With PBE0-D3(BJ)//ωB97X-D3(BJ), we obtain for the gas-phase dissociative electron attachment e⁻ + ScEtCl2 → ScCl2 + C2H5⁻ (remark: not checked against measurements) a reaction threshold energy from thermochemistry at 0 K of 3.28 eV.

Calculations on the gas-phase electron-impact dissociative ionization e + CoOBr2 → CoBr2⁺ + O + 2e with CCSD(T)//ωB97X-D3(BJ) (remark: not checked against measurements; some of this molecule's thresholds have a large triples correction; a ground state's spin is unsure) yield a reaction threshold energy from thermochemistry at 0 K of 12.28 eV.

Calculations on the gas-phase dipolar dissociation e⁻ + AsO → As⁺ + O⁻ + e⁻ with PBE0-D3(BJ)//ωB97X-D3(BJ) (remark: not checked against measurements; an atom's spin-orbit lowering may be too small) yield a reaction threshold energy from thermochemistry at 0 K of 13.18 eV.

With r²SCAN-D4//ωB97X-D3(BJ), we obtain for the gas-phase dissociative ionization e⁻ + ZrF3(OH) → ZrF3⁺ + OH + 2 e⁻ (remark: not checked against measurements) a reaction threshold energy from thermochemistry at 0 K of 13.27 eV.

With B2GP-PLYP-D3(BJ)//ωB97X-D3(BJ), we obtain for the polar dissociation of an isolated GeFCl molecule to GeF⁺ and Cl⁻ by electron impact (remark: not checked against measurements) a reaction threshold energy from thermochemistry at 0 K of 8.15 eV.

Calculations on the gas-phase ion-pair formation e⁻ + c-C4HF7 → c-C4F7⁺ + H⁻ + e⁻ (parent molecule: heptafluorocyclobutane) with PBE0-D3(BJ)//ωB97X-D3(BJ) (remark: not checked against measurements) yield a reaction threshold energy from thermochemistry at 0 K of 13.61 eV.

Calculations on the gas-phase dissociative electron attachment e⁻ + GaMe2(hfac) → GaMe2⁻ + hfac (hfac: hexafluoroacetylacetonato) with ωB97M-V//ωB97X-D3(BJ) (remark: not checked against measurements) yield a reaction threshold energy from thermochemistry at 0 K of 3.91 eV.

With B2GP-PLYP-D3(BJ)//ωB97X-D3(BJ), we obtain for the gas-phase ion-pair formation e⁻ + Ta(OH)2 → Ta(OH)⁺ + OH⁻ + e⁻ (remark: not checked against measurements; a ground state's spin is unsure; spin-contaminated) a reaction threshold energy from thermochemistry at 0 K of 11.00 eV.

Calculations on gas-phase dissociative attachment (e + Al(SiH3)Cl2 → SiH3⁻ + AlCl2) with PBE0-D3(BJ)//ωB97X-D3(BJ) (remark: not checked against measurements) yield a reaction threshold energy from thermochemistry at 0 K of 1.60 eV.

Calculations on the gas-phase dissociative electron attachment e⁻ + TiCl → Ti + Cl⁻ with ωB97M-V//ωB97X-D3(BJ) (remark: not checked against measurements; a ground state's spin is unsure) yield a reaction threshold energy from thermochemistry at 0 K of 0.75 eV.

With ωB97M-V//ωB97X-D3(BJ), we obtain for the gas-phase dissociative electron attachment e⁻ + AlCl(NH3) → Al(NH3)⁻ (as loosely held pieces) + Cl (remark: not checked against measurements) a reaction threshold energy from thermochemistry at 0 K of 5.23 eV.

With CCSD(T)//ωB97X-D3(BJ), we obtain for the gas-phase dissociative ionization e⁻ + GaH3(SMe2) → GaH2(SMe2)⁺ + H + 2 e⁻ (remark: not checked against measurements) a reaction threshold energy from thermochemistry at 0 K of 9.06 eV.

With r²SCAN-D4//ωB97X-D3(BJ), we obtain for the gas-phase dissociative ionization e⁻ + Hf(OH)3 → Hf(OH)2 + OH⁺ + 2 e⁻ (remark: not checked against measurements) a reaction threshold energy from thermochemistry at 0 K of 18.85 eV.

Calculations on the gas-phase dissociative ionization e⁻ + ZnEt(NCO) → Zn(NCO) + C2H5⁺ + 2 e⁻ with r²SCAN-D4//ωB97X-D3(BJ) (remark: not checked against measurements) yield a reaction threshold energy from thermochemistry at 0 K of 11.13 eV.

With r²SCAN-D4//ωB97X-D3(BJ), we obtain for the gas-phase dissociative electron attachment e⁻ + Sb(SH)3 → Sb(SH)2⁻ + SH (remark: not checked against measurements) a reaction threshold energy from thermochemistry at 0 K of 0.73 eV.

Calculations on F⁻ production by DEA to gas-phase CF3CH2OH with CF2CH2OH as the neutral fragment (parent molecule: 2,2,2-trifluoroethanol) with B2GP-PLYP-D3(BJ)//ωB97X-D3(BJ) (remark: not checked against measurements) yield a reaction threshold energy from thermochemistry at 0 K of 1.96 eV.